| Formula | Symmetry | System | Functional | Substitution energy [eV] |
|---|---|---|---|---|
| alpha-Ga2O3 | R-3c | H_O, on 1 of 24 sublattice sites | r2SCAN | 6.03 |